Simulation summary

tetragonal barium dioxide, -4.5% biaxial strain parallel to (110), zero out-of-plane strain by evGW0@r²SCAN -> calculated band gap 4.06 eV
orthorhombic YSc₂GaN₄ in Cmmm, no. 65, ε_biax = -1.6% in the (001) plane by hybrid DFT (HSE06) -> calculated smallest direct gap 1.434 eV
orthorhombic Sr₂AgMg in Amm2, no. 38 by MACE-MPA-0 (machine-learned potential) (remark: without LO-TO splitting) -> top optical phonon 186 cm⁻¹
trigonal LiScS₂ in P-3m1, no. 164 by rSCAN -> volume 18.0 Å³ per atom
rhombohedral MgSrNF in R3m, no. 160 by DFT (LDA) (remark: doubtful: it relaxed to a cell whose proportions differ from the given one's by over 8%) -> volume 16.2 Å³ per atom
rhombohedral Al₅N₂PAs₂ in R3m, no. 160, under 8 GPa pressure by DFT (PBEsol) -> lowest optical phonon at the zone centre (negative if imaginary) 34.60 cm⁻¹
monoclinic SrTiF₅ in C2/c, no. 15, under 4.5 GPa pressure by DFT (r2SCAN) -> volume 13.0 Å³ per atom
HgZn3Te2S2 in Cm by rMS-RPBEl -> volume 25.9 Å³ per atom
NiAs-type magnesium selenide by DFT (PBEsol) (remark: without LO-TO splitting) -> top optical phonon 370 cm⁻¹
tetragonal AgZn₃ in I4/mmm, no. 139, keeping the PdZn₃ lattice by r²SCAN+SOC (remark: doubtful) -> mean Fermi velocity 12.15 10⁵ m/s
monoclinic Sc₂CuAgSn₂S₆ in Cm, no. 8, under uniaxial strain of +2% in the [100] direction by hybrid DFT (HSE06) -> calculated band gap 1.56 eV
tetragonal ordered BaSe₀.₈Te₀.₂ in I4/m, no. 87 by DFT (PBEsol) -> volume 36.5 Å³ per atom
monoclinic ordered Zn₀.₅Cd₁.₅OS in C2, no. 5 by r²SCAN+D3(BJ) -> hole mass (harmonic mean over directions) 0.354 m_e, energy of mixing from Cd2OS and Zn2OS in the I-42d structure -0.979 meV/atom
triclinic ordered KInSi₀.₅Ge₁.₅O₆ in P1, no. 1 by hybrid DFT (HSE06) -> energy of formation -1.94 eV per atom
orthorhombic Fr₂NaTl₃Cl₆ in Amm2, no. 38 by DFT (r2SCAN) -> hole mass (harmonic mean over directions) 0.887 m_e
trigonal In₂Bi₂Se₅ in P-3m1, no. 164, ε_biax = -4.5% in the (0001) plane by BEEF-vdW (remark: without LO-TO splitting) -> top optical phonon 179 cm⁻¹
rhombohedral CsLaO₂ in R-3m, no. 166 by PET-MAD-S 1.6 (machine-learned potential) -> elastic constant C44 32.15 GPa, Poisson's ratio (Hill average) 0.256, longitudinal speed of sound in a polycrystal 4.658 km/s, transverse speed of sound in a polycrystal 2.669 km/s, elastic Debye temperature 319.7 K
orthorhombic YAgTe₂ in P2₁2₁2₁, no. 19 by DFT (r2SCAN) -> hole mass (harmonic mean over directions) 0.430 m_e
tetragonal CaCdF₄ in P4/mmm, no. 123, SL with (m, n) = (1, 1) by PET-MAD-S 1.6 (machine-learned potential) -> volume 13.2 Å³ per atom
La2Au in Fm-3m by DFT (PBEsol) -> volume 31.9 Å³ per atom
trigonal CV₂ in P-3m1, no. 164, under uniaxial strain of -2.4% in the [11-20] direction by GFN1-xTB (tight binding) -> energy relative to the unstrained cell 3.416 meV/atom, uniaxial stress, positive in tension -4.831 GPa
Heusler FeCo₂Ga, ε_biax = +0.8% in the (001) plane by DFT (PBEsol) -> net moment 1.25 μB per atom [experiment: unstrained FeCo2Ga (Fm-3m): saturation moment per atom = 1.29 μB (at 4.2 or 5 K)]
stannite-type Cu₂ZnSiTe₄, +2.4% biaxial strain parallel to (100), zero out-of-plane strain by DFT (r2SCAN) -> mean distance to the nearest neighbour 2.609 Å, shortest distance from Te to its first shell of neighbours 2.592 Å, longest distance from Te to its first shell of neighbours 2.718 Å
orthorhombic ordered BaZn₂AlSi₀.₅Ge₀.₅ in Amm2, no. 38, under uniaxial strain of -0.75% in the [001] direction by DFT (r2SCAN) (remark: without LO-TO splitting) -> top optical phonon 330 cm⁻¹
trigonal Ti₂Sn₃S₇Se₃ in P3m1, no. 156, under uniaxial strain of +0.75% in the [11-20] direction by HSE06+D3(BJ) (remark: doubtful) -> calculated band gap 0.70 eV
tetragonal VPd₆In in P4/mmm, no. 123 by DFT (r2SCAN) -> net moment 0.15 μB per atom
tetragonal SrHN in I4mm, no. 107 by DFT (PBEsol) -> bulk modulus 62 GPa
rhombohedral SrIn₂P₂ in R-3m, no. 166 by DFT (r2SCAN) -> elastic Debye temperature 310.2 K
Zr2TiNbN4 in I4/mmm by SevenNet-0 (machine-learned potential) -> lowest optical phonon at the zone centre (negative if imaginary) -79.91 cm⁻¹
rhombohedral Pb₄Mg₃Se₂Te₅ in R3m, no. 160 by DFT (r2SCAN) -> energy of formation -0.67 eV per atom
tetragonal SrCu₂ in I4₁/amd, no. 141 by vdW-DF-C09 -> density of states within about 0.2 eV of the Fermi level 0.412 states/eV per atom
tetragonal Na₂HgSiSe₄ in I-42m, no. 121 by PBEsol+D3(BJ) -> volume 26.8 Å³ per atom